| Crystal | Symmetry | Method | Remark | Result |
|---|---|---|---|---|
| tetragonal Al<sub>6</sub>LiTi | P4/mmm, no. 123 | r²SCAN | - | formation energy -0.28 eV/atom |
| TaON(11-1) [P2<sub>1</sub>/c] covered by ZnSe<sub>2</sub>(100) [Pa-3] | - | r2SCAN+rVV10 | - | W<sub>sep</sub> 0.520 J/m2; shortest film–substrate distance 1.99 Å; interface dipole potential step ΔV -0.211 eV |
| Pm-3m ZrRh3(110) on Cc Cu2SnS3(010) | - | r2SCAN+rVV10 | this method failed a lab check: work of separation | W<sub>sep</sub> 3.03 J/m2 |
| In0.9375Al0.0625As0.6875P0.3125/InAs0.5P0.5 on AlP0.25Sb0.75(001) | - | HSE06 with spin–orbit coupling | - | ΔE<sub>c</sub> (InAs<sub>0.5</sub>P<sub>0.5</sub> relative to In<sub>0.9375</sub>Al<sub>0.0625</sub>As<sub>0.6875</sub>P<sub>0.3125</sub>) 0.00189 eV; ΔE<sub>v</sub> (In<sub>0.9375</sub>Al<sub>0.0625</sub>As<sub>0.6875</sub>P<sub>0.3125</sub> relative to InAs<sub>0.5</sub>P<sub>0.5</sub>) 0.0589 eV; calculated band gap of In<sub>0.9375</sub>Al<sub>0.0625</sub>As<sub>0.6875</sub>P<sub>0.3125</sub> 0.749 eV; calculated band gap of InAs<sub>0.5</sub>P<sub>0.5</sub> 0.810 eV |
| Ta2VO6 | P42/mnm | r²SCAN | - | D<sub>calc</sub> 8.15 g/cc; energy relative to competing phases -46 meV per atom; E<sub>coh</sub> per atom 7.15 eV/atom |
| Cmc21 Ca3Ti2O7(100) on P-3m1 Sm2O2S(01-11) | - | r2SCAN+rVV10 with HSE06 band edges | 4f levels left out | ΔE<sub>v</sub> (Ca<sub>3</sub>Ti<sub>2</sub>O<sub>7</sub> relative to Sm<sub>2</sub>O<sub>2</sub>S) -0.902 eV; ΔE<sub>c</sub> (Ca<sub>3</sub>Ti<sub>2</sub>O<sub>7</sub> relative to Sm<sub>2</sub>O<sub>2</sub>S) -0.802 eV |
| CaF<sub>2</sub>(111) [Fm-3m] covered by Se(10-10) [P3<sub>1</sub>21] | - | r2SCAN+rVV10 | - | W<sub>sep</sub> 0.248 J/m2; shortest film–substrate distance 2.90 Å; interface dipole potential step ΔV -0.184 eV |
| Pnma YScO3(001) on I-42d CuInSe2(110) | - | r2SCAN+rVV10 | - | W<sub>sep</sub> 1.19 J/m2; shortest film–substrate distance 1.93 Å; interface dipole potential step ΔV -1.34 eV |
| In<sub>2</sub>Ge<sub>2</sub>O<sub>7</sub>(010) [C2/m] covered by MgBr<sub>2</sub>(0001) [P-3m1] | - | r2SCAN+rVV10 | - | W<sub>sep</sub> 0.328 J/m2; shortest film–substrate distance 2.90 Å; interface dipole potential step ΔV -0.628 eV |
| antimonene on In2Se3-up | - | r2SCAN+rVV10 with HSE06 band edges | unreliable, as it has next to no gap; this method failed a lab check: barrier for holes | ΔE<sub>v</sub> (In<sub>2</sub>Se<sub>3</sub>-up relative to antimonene) -1.43 eV |
| amorphous SiO2/HfO2 with an oxide layer of 50% Ga and 50% Ta | - | r²SCAN | a learned potential made the glass | Vth change 0.022 V; change in thickness on adding the layer 2.69 Å; energy relative to the crystalline oxide, normalised per cation 0.229 eV |
| MgBr<sub>2</sub>/MoSeTe van der Waals heterostructure | - | HSE06 with r2SCAN's spin-orbit shift | - | calculated band gap of MoSeTe 1.59 eV; calculated band gap of MgBr<sub>2</sub> 5.90 eV |